According to HSE06 ΔSCF on r2SCAN geometries, Cu incorporated on the Ga sublattice in CuAu-I ordered GaInAs<sub>2</sub> (P-4m2) (In and Ga in alternate (001) planes (the real alloy is mostly random), charge -2, atom: As with 1 Cu at 2.39 Å, 1 Ga at 2.44 Å and 2 In at 2.59 Å, 2.4 Å from the defect) (remark: such values missed their lab check; one k-point can split like atoms by about 0.3 eV) has a ΔE<sub>B</sub>(As 3d) relative to the perfect crystal of -0.85 eV.
At the PBEsol ΔSCF on r2SCAN geometries level, As incorporated on the O sublattice in bixbyite indium(III) oxide (charge +1, atom: As with 1 O at 1.88 Å and 3 In at 2.40 to 2.58 Å, part of the defect) (remark: such values missed their lab check) shows an As 3d core-level binding energy shift relative to substitutional As on the In site in charge state +2 of -3.19 eV.
According to PBEsol ΔSCF on HSE06 geometries, an As atom (bonded to 1 H at 1.51 Å, 1 Al at 2.44 Å, 1 Ga at 2.53 Å and 1 In at 2.65 Å; bonded to the added H; 1.4 Å into the In0.5Ga0.5As from the interface) at a regular As-As bond with added H (charge +1; 1.4 Å into the In0.5Ga0.5As from the interface) in a stack of Al<sub>2</sub>O<sub>3</sub>/As-terminated In<sub>0.5</sub>Ga<sub>0.5</sub>As(001) (remark: atoms' shifts narrowly missed their lab check; one small model of the interface; the alloy is an ordered stand-in) has a ΔBE (As 3d, same atom, with defect minus without) of 0.43 eV, an initial-state part of the defect-induced As 3d BE shift (same atom, with vs. without the defect) of 0.15 eV and a screening part of the defect-induced As 3d core-level shift (same atom, with vs. without the defect) of 0.28 eV.
According to PBEsol ΔSCF on r2SCAN geometries, interstitial H in zinc-blende AlAs (F-43m) (charge -1, atom: As with 4 Al at 2.41 to 2.44 Å, 2.8 Å from the defect) (remark: such values missed their lab check) has a ΔE<sub>B</sub>(As 3d) relative to the perfect crystal of -0.53 eV.
At the PBEsol ΔSCF on r2SCAN geometries level, As incorporated on the Al sublattice in aluminum nitride (charge 0, atom: As with 3 N at 1.93 to 1.94 Å, part of the defect) (remark: such values missed their lab check) shows an As 3d core-level binding energy shift relative to substitutional As on the Al site in charge state +2 of -2.48 eV.
At the r2SCAN ΔSCF level, the As self-interstitial in gallium(III) arsenide (charge -1, atom: As with 2 Ga at 2.34 to 2.38 Å and 1 As at 2.37 Å, part of the defect) (remark: such values missed their lab check; one k-point can split like atoms by about 0.3 eV) shows a ΔE<sub>B</sub>(As 3d) relative to the perfect crystal of -1.19 eV, an As 3d initial-state CLS vs. defect-free bulk of -1.11 eV and a final-state term of the As 3d CLS (referenced to the defect-free bulk) of -0.08 eV.
According to HSE06 ΔSCF, an As atom (bonded to 1 Ga at 2.48 Å and 3 In at 2.62 to 2.63 Å; 0.8 Å into the In0.5Ga0.5As from the interface) in a stack of pseudomorphic In0.5Ga0.5As on InP(001) (remark: atoms' shifts narrowly missed their lab check; one small model of the interface; the alloy is an ordered stand-in) has an As 3d binding energy shift relative to the average inside the In<sub>0.5</sub>Ga<sub>0.5</sub>As layer of -0.04 eV.
At the HSE06 ΔSCF on r2SCAN geometries level, the B-As pair (B<sub>C</sub>–As<sub>Si</sub>) in 4H-silicon carbide (P6<sub>3</sub>mc) (4H polytype, charge 0, on the C site with 4 Si at 1.89 Å and the Si site with 4 C at 1.89 to 1.90 Å, atom: As with 1 B at 1.93 Å and 3 C at 1.94 to 1.95 Å, part of the defect) (remark: such values missed their lab check) shows an As 3d core-level binding energy shift relative to substitutional As on the Si site in charge state +1 of -1.10 eV.
According to HSE06 ΔSCF on r2SCAN geometries, the F-As pair (F<sub>O</sub>–As<sub>Si</sub>) in quartz (silicon dioxide) (P3<sub>2</sub>21) (charge 0, atom: As with 3 O at 1.75 to 1.79 Å, part of the defect) (remark: such values missed their lab check) has an As 3d core-level binding energy shift relative to substitutional As on the Si site in charge state +1 of -3.38 eV.
According to HSE06 ΔSCF, the mean line of the regular As atoms inside the In0.5Al0.5As in a stack of coherently strained In<sub>0.5</sub>Al<sub>0.5</sub>As on In<sub>0.5</sub>Ga<sub>0.5</sub>As(001) (remark: one small model of the interface; the alloy is an ordered stand-in; includes this model's interface dipole) has an As 3d binding energy shift relative to the average inside the In<sub>0.5</sub>Ga<sub>0.5</sub>As layer of -0.04 eV.
According to r2SCAN ΔSCF, C incorporated on the As sublattice in cubic boron arsenide (F-43m) (charge -1, atom: As with 4 B at 2.06 to 2.14 Å, 3.3 Å from the defect) (remark: such values missed their lab check) has a ΔE<sub>B</sub>(As 3d) relative to the perfect crystal of -0.49 eV, an As 3d initial-state CLS vs. defect-free bulk of -0.47 eV and a final-state term of the As 3d CLS (referenced to the defect-free bulk) of -0.02 eV.
At the r2SCAN ΔSCF level, the P-As pair (P<sub>N</sub>–As<sub>N</sub>) in gallium(III) nitride (charge 0, atom: As with 4 Ga at 2.24 to 2.27 Å, part of the defect) (remark: such values missed their lab check) shows an As 3d core-level binding energy shift relative to substitutional As on the Ga site in charge state +2 of -5.09 eV, an initial-state contribution to the As 3d core-level shift relative to substitutional As on the Ga site in charge state +2 of -5.14 eV and a final-state contribution to the As 3d core-level shift relative to As on the Ga site in charge state +2 of 0.05 eV.
At the PBEsol ΔSCF on HSE06 geometries level, an As atom (bonded to 4 Ga at 2.45 to 2.46 Å; 7.0 Å into the GaAs from the interface) in a stack of HfO<sub>2</sub>/GaAs(110) interface (remark: atoms' shifts narrowly missed their lab check; one small model of the interface) shows an As 3d binding energy shift relative to the average inside the GaAs layer of 0.02 eV, an initial-state As 3d binding-energy shift with respect to the average line position in the GaAs interior of 0.02 eV and a final-state contribution to the As 3d core-level shift relative to the mean line inside the GaAs of 0.00 eV.
At the HSE06 ΔSCF level, an As atom (bonded to 1 Al at 2.45 Å and 3 Ga at 2.46 Å; 7.8 Å into the Al0.25Ga0.75As from the interface) in a stack of pseudomorphic Al0.25Ga0.75As on GaAs(001) (remark: atoms' shifts narrowly missed their lab check; one small model of the interface; the alloy is an ordered stand-in; includes this model's interface dipole) shows an As 3d binding energy shift relative to the average inside the GaAs layer of -0.03 eV.